- tetragonal Cs2HRbTe (space group P4/mmm): PBEsol (remark: without LO-TO splitting) highest zone-center phonon 647 cm⁻¹